Computed values

La2O3(0001) (hexagonal phase, clean surface), N atom (bonded to 2 H and C, and to La of the surface; donating 2 H bonds to O) of intact adsorbed aniline, 0.83 nm⁻² coverage
functional: HSE06 ΔSCF on r²SCAN+rVV10 geometries
remark: not checked against measurements; a little less sure, as it converged slowly
N 1s binding energy minus that of N bonded to 2 H and C in gas-phase aniline: -1.15 eV

o-hafnium oxide in Pca21, Sc-for-Hf substitution complexed with a Mg-for-Hf substitution, ground-state configuration in each charge state
functional: HSE06 hybrid DFT
remark: not checked against measurements
ΔE_form at ε_vol = -1.5% (hydrostatic), q = -1, EF at VBM: 46 meV
ΔE_form at ε_vol = +1.5% (hydrostatic), q = -1, EF at VBM: -50 meV
ΔE_form (-2% biaxial strain, (001) plane, q = -1, EF at VBM): -151 meV
ΔE_form (+2% biaxial strain, (001) plane, q = -1, EF at VBM): 61 meV
ΔE^f (q = -1, EF = Ev, σ ∥ [100], ε = -1%): -87 meV
ΔE^f (q = -1, EF = Ev, σ ∥ [100], ε = +1%): 81 meV

NH/TiN(111) (1 ML, bulk-continuation N sites), surface N atom (bonded to 3 Ti, and to Mg of the adsorbate; level with the adsorbate-free surface's top heavy atom) beside the adsorbed product of the step N-H* + MgCp2 → N-Mg(C5H5)* + CpH, 1.08 nm⁻² coverage
functional: r²SCAN ΔSCF on r²SCAN+rVV10 geometries
remark: its lab check passed, but had no case like this; an idealized termination; the product may have lower forms
EB(N 1s) (EF = 0, calibrated to one experimental line): 395.74 eV
N 1s core-level shift with respect to the substrate line: -1.48 eV
initial-state contribution to the substrate-referenced nitrogen 1s binding-energy shift: -1.47 eV
final-state term of ΔEB(N 1s) relative to the substrate peak: -0.01 eV

the reaction HCOOH* → HCO* + OH* on Ir(111) precovered with 1.9 (Cp) per nm², 1.61 nm² cell
functional: harmonic transition-state theory on rev-vdW-DF2
remark: this method missed its lab check on clean surfaces' barriers; the layer has a lower arrangement that the search missed; any barrier to entering the layer is left out
log10 γ (reaction probability per gas-phase collision with the surface, no blocking by the layer, 300 °C): -2.3

4H-silicon carbide in P63mc, C vacancy complexed with a N-for-C substitution, h and k C sites, moment 0 μB for q = +1 and 1 μB for q = 0, metastable structure for q = +1
functional: HSE06 hybrid DFT
(0/1+) defect level above the top of the valence band: 1.68 eV
(0/1+) defect level below the bottom of the conduction band: 1.46 eV

I atom transfer from adsorbed MoOI to the Si-terminated Mo5Si3(110) surface, leaving MoO*
functional: harmonic transition-state theory on r²SCAN+rVV10//rev-vdW-DF2
remark: the same calculation in rev-vdW-DF2 missed its lab check on barriers
decadic logarithm of the forward rate coefficient in s⁻¹ at 200 °C: -5.4
decadic logarithm of the forward rate coefficient in s⁻¹ at 300 °C: -2.2
decadic logarithm of the forward rate coefficient in s⁻¹ at 400 °C: 0.1
log10 of the backward rate constant in site⁻¹ s⁻¹ at 300 °C and unit coverages: 0.8

GaN(10-10) with each topmost Ga capped by one NH2 and each topmost N by one H, etch step *Ga + *NH2 + HF(g) → *Ga-F + NH3(g) (HF turning NH2 into NH3; once the site has reacted with 1 HF), 0.99 nm² surface cell
functional: RPBE//r²SCAN+rVV10
remark: not checked against measurements; a barrierless path may exist; a higher saddle may lie on the way; a lower path may exist; the saddle covers only a later part of the step; the saddle may be that of another motion
reaction barrier measured from the adsorbed initial state: 1.11 eV
TS energy relative to isolated reactants: 0.77 eV
overall Ea (max. rise from any state to a later one, incl. desorption): 1.11 eV

niobium phosphide (NbP) in I41md, self-supporting film (orientation (100), thickness 1.84 nm), 11-monolayer film, J ∥ [001], 300 K
functional: PBEsol on rescaled r²SCAN geometries
remark: not checked against measurements; functionals differ widely on its moments; very sensitive to the Fermi level
ballistic conductance per unit width at E − EF = -0.2 eV: 2.45 G₀/nm
ballistic conductance per unit width at E − EF = -0.1 eV: 2.46 G₀/nm
ballistic conductance per unit width at E − EF = +0.1 eV: 2.58 G₀/nm
ballistic conductance per unit width at E − EF = +0.2 eV: 3.78 G₀/nm

ZrSiO4 in I41/amd, interstitial He, in the lowest form on its migration path
functional: HSE06 hybrid DFT
remark: not checked against measurements
defect relaxation volume for q = 0: 2.6 Å^3

an adlayer of HfCp on Si-terminated HfSi(210) (axes b < c < a), 2.14 nm² cell
functional: rev-vdW-DF2
remark: at best metastable in rev-vdW-DF2; a forced packing, past saturation
work function at an adsorbate density of 5.6 nm⁻²: 2.99 eV
Bader net charge per adsorbed species (mean) at 5.6/nm²: 0.16 e

single Si vacancy in the near-interface region of Si3N4 on (111)-oriented Si, 4.6 Å on the Si side of interface 1, site bonded to 4 Si atoms
functional: HSE06 hybrid DFT
remark: one site in one model; one charge is only metastable; a nearby site is lower; a lower state of another sort isn't counted; this method missed its lab check
thermodynamic transition level ε(+2/+1) relative to the Si valence band maximum: -0.33 eV
energy from the +2/+1 defect level up to the conduction band minimum of silicon: 1.45 eV
thermodynamic transition level ε(+2/+1) relative to the valence band maximum of amorphous Si3N4: 1.13 eV
Ec − E(+2/+1), amorphous Si3N4: 3.31 eV

silicon-germanium bond oxidation by an aqueous etchant of H2O2 plus HF in the Si(OH)3-GeH3 cluster used to model SiGe, 3 more explicit waters, c(etchant) = 1 mol/L, etchant preassembled, oxidation in multiple steps
functional: LC-ωPBE-D3(BJ)/SMD//B3LYP-D4
remark: this method missed its lab check; the change with temperature is unreliable; ωB97M-V's barriers for Ge and SiGe are far above those from measured etch rates
log10 of the Eyring rate constant per bond (s⁻¹) at 80 °C and 1 M preassociated etchant: -5.9

amorphous InGaZnO_x (In/Ga/Zn molar ratio 3/1/2), In atom (bonded to 6 O; 3.69 Å from the defect) at interstitial H (charge -1; as H on metal; nearest metals In at 1.9 Å, In at 2.0 Å, Zn at 2.3 Å, Zn at 2.8 Å and In at 3.2 Å)
functional: LAK on r²SCAN geometries
remark: such values missed their lab check, which had only other elements; a learned potential made the glass; usually not the lowest form at this charge
¹¹⁵In quadrupolar coupling constant C_Q: 336 MHz

MgAl2O4 in the amorphous state, one Ar atom, at one cell's bottleneck, in a ring of 4 Al, 1 Mg and 5 O atoms, centred 1.57 Å from the nearest atom of the undisturbed glass, closest contact Ar to O 2.48 Å
functional: r²SCAN on r²SCAN+rVV10 geometries
remark: not checked against measurements; a learned potential made the glass; bonds of the glass change; a lower path may be missing
bottleneck energy of the easiest permeation path through the glass, relative to the permeant in vacuum: 4.72 eV
energy barrier for diffusion along the easiest path through the glass (highest point minus lowest-energy site): 3.89 eV

aluminum nitride (AlN), Li-for-Al substitution complexed with a Ga-for-Al substitution, charge 0, spin 1, about Cs symmetry, nucleus: N with 3 Al at 1.83 to 1.86 Å and 1 Li at 1.90 Å, 3.4 Å from the atom with the most spin, mean of 2 alike
functional: HSE06 hybrid DFT
¹⁴N isotropic hyperfine coupling constant: 2.68 MHz
dipolar hyperfine coupling T of ¹⁴N (A∥ = A_iso + 2T): 1.82 MHz
quadrupolar coupling constant CQ for nitrogen-14: -0.55 MHz
η_EFG: 0.53
Voronoi spin population of the atom: 0.080 electrons
s-orbital spin population in the atom's PAW sphere: 0.003 electrons

a single Co adatom at a close-packed step of Mo(110)
functional: RPBE
remark: the same calculation in r2SCAN+rVV10 missed its lab check on metal adatoms; functionals disagree on its spin
step-foot adsorption energy, E_ads = E(slab+atom) − E(slab) − E(atom): -4.276 eV